Calculated properties

Calculations on hydroxylated monoclinic HfO$_{2}$($\bar{1}$11) at 2.3 terminal and 2.3 bridging OH per 100 Å², after adsorbing 4.6 HCl per 100 Å² (1.31 nm² surface cell) with r²SCAN+rVV10 yield an average Bader charge, before surface modification, on surface Hf atoms that receive 1 added Cl of 2.71 e, a mean QTAIM (Bader) atomic charge of surface Hf in the modified surface, 1 added Cl attached of 2.71 e, a pre-modification average Hf–O back-bond distance (bonds that remain unbroken) at surface Hf sites that bind 1 added Cl of 2.117 Å and a post-modification average Hf–O back-bond distance (unbroken bonds) at surface Hf sites with 1 added Cl of 2.149 Å. With r²SCAN+rVV10, we obtain for a substrate-free Hf$_{0.5}$Zr$_{0.5}$O$_{2}$ film 12 cation layers thick, cut parallel to the (210) plane of the antipolar Pbca crystal (orientation given in the axes of a 10.0 × 5.2 × 5.1 Å cell, Hf planes alternating with Zr planes, both faces clean) (remark: not checked against measurements) an effective coordination number in cation layer 1, counted from the surface with the higher vacuum level of 5.3, an effective coordination number in cation layer 2, counted from the surface with the higher vacuum level of 6.7, an effective coordination number in cation layer 3, counted from the surface with the higher vacuum level of 6.9, an effective coordination number in cation layer 4, counted from the surface with the higher vacuum level of 6.8, an effective coordination number in cation layer 5, counted from the surface with the higher vacuum level of 6.9 and an effective coordination number in cation layer 6, counted from the surface with the higher vacuum level of 6.9. With r²SCAN ΔSCF on r²SCAN+rVV10 geometries, we obtain for a surface Mo atom (bonded to H and 10 Mo, and to F of the adsorbate; level with the adsorbate-free surface's top heavy atom) beside reacted HF (split into F (on Mo) and H (on Mo)) on adsorbate-free Mo(110) (θ = 0.89 nm⁻²) (remark: its lab check passed, but had no case like this; other products may be lower) a Mo 3d5/2 core-level binding energy relative to E$_{F}$ (calibrated against one experimental peak) of 227.93 eV, a Mo 3d5/2 binding energy shift relative to the substrate peak of 0.04 eV, an initial-state Mo 3d5/2 chemical shift referenced to the substrate signal of 0.19 eV and a final-state component of the Mo 3d5/2 CLS (referenced to the substrate line) of -0.15 eV. Calculations on InPdLi$_{2}$ in F$\bar{4}$3m with LAK (remark: not checked against measurements) yield a total Fermi surface area, summed over both spins of 34.2 Å⁻², an average Fermi velocity of 10.2 ×10⁵ m/s and a DOS at E$_{F}$ of 0.346 states/(eV atom).